compound  space group  case  theory  remark  result
Sr$_{4}$Ca$_{5}$ (100) surface  I4/mmm  outermost layer half a layer of Sr$_{2}$Ca, subsurface 2 Ca  r²SCAN  -  surface energy 0.49 J/m²
LiGdCl$_{4}$ (101) surface  I4$_{1}$/a  outermost layer Cl, subsurface Li, from the bulk band edges  HSE  -  ionization potential 8.75 eV
palladous sulfate  C2/c  substitutional Cl impurity at the O site, at (0.01, 0.22, 0.09), Wyckoff 8f  r²SCAN with HSE06 band edges  -  zero phonon line (hole capture at charge 0) 1.59 eV; relaxation energy (hole capture at charge 0) 0.84 eV; mean phonon energy (hole capture at charge 0) 30 meV; lower bound on the Huang Rhys factor (hole capture at charge 0) 28.2; classical barrier to nonradiative capture (hole capture at charge 0) 0.17 eV; emission peak if radiative (hole capture at charge 0) 0.75 eV
CdIn$_{4}$As$_{4}$Se  R3m  substitutional Y impurity at the Cd site  r²SCAN+rVV10 with HSE06 band edges  -  transition level above valence band (+1/0) 0.43 eV; transition level below conduction band (+1/0) 0.01 eV
Y3Al5O12  Ia-3d  Sb migration by the interstitial mechanism, garnet, charge +5  r²SCAN  In r2SCAN a form with the displaced host atom further from the guest, or the host further rearranged, lies up to 0.6 eV below the lowest compact form  migration barrier (in all three dimensions) 2.51 eV
LaSb$_{3}$Te$_{6}$  P2$_{1}$/m  Te vacancy, Wyckoff position 2e at (0.13, 0.25, 0.48)  r²SCAN+rVV10 with HSE06 band edges  further charges may be stable  zero phonon line (hole capture at charge +1) 0.49 eV; relaxation energy (hole capture at charge +1) 0.40 eV; mean phonon energy (hole capture at charge +1) 9 meV; lower bound on the Huang Rhys factor (hole capture at charge +1) 41.8; classical barrier to nonradiative capture (hole capture at charge +1) 0.01 eV
ZnWN$_{2}$  P6$_{3}$/mmc  substitutional Ce impurity at the Zn site  r²SCAN with HSE06 band edges  further charges may be stable  zero phonon line (electron capture at charge +2) 0.55 eV; relaxation energy (electron capture at charge +2) 0.13 eV; emission peak if radiative (electron capture at charge +2) 0.42 eV; emission width at 300 K (electron capture at charge +2) 0.20 eV
A-type dysprosium sesquioxide  -  substitutional Zr impurity at the Dy site, under the most favorable growth conditions for the defect  r²SCAN with HSE06 band edges  -  formation energy with Fermi level in mid gap -0.66 eV
potassium beryllium phosphate  Pna2$_{1}$  substitutional C impurity at the O site, 4a site at (0.01, 0.59, 0.01)  DD-RSH-CAM  -  transition level above valence band (-1/-2) 8.38 eV; transition level below conduction band (-1/-2) 1.75 eV
beta-Ga2O3  C2/m  N on O's site next to Ti on Ga's site  HSE  N_O–Ti_Ga(+5) may not be converged; the host may rearrange around N_O–Ti_Ga(+5); shallow levels aren't counted  highest stable charge 5 e
CaSi$_{2}$O$_{5}$  P-1  interstitial Ca  HSE  further charges may be stable  transition level above valence band (+2/+1) 4.88 eV; transition level below conduction band (+2/+1) 2.06 eV; transition level above valence band (+1/0) 4.98 eV; transition level below conduction band (+1/0) 1.96 eV
In2AsP  P-4m2  (112) surface, ending in In2AsP over In2AsP, from the bulk band edges  HSE  -  ionization potential 5.37 eV
V$_{x}$Mn$_{1-x}$B (x = 0.233)  Cmcm  random solid solution  r²SCAN  -  mean sizes of spin moments in atomic spheres (Mn) 2.22 μB; mean sizes of spin moments in atomic spheres (V) 0.22 μB; mean sizes of spin moments in atomic spheres (B) 0.07 μB
Cs$_{2}$KRh(CN)$_{6}$ (010) surface  P2$_{1}$/c  outermost layer N, subsurface CN and C, from the bulk band edges  r²SCAN  -  electron affinity 2.14 eV
C18H10CuN4O4  P-1  (01-2) surface, ending in H (out of OH2) over H, C, OH (out of OH2) and NH  r²SCAN+rVV10  -  moment within spheres of topmost atoms (Cu) 0.60 μB
W(Te$_{1-x}$Se$_{x}$)$_{2}$ (x = 0.1165)  P6$_{3}$/mmc  random solid solution  HSE  -  theoretical band gap with spin-orbit coupling 1.09 eV; theoretical least direct gap 1.42 eV; theoretical gap bowing 0.20 eV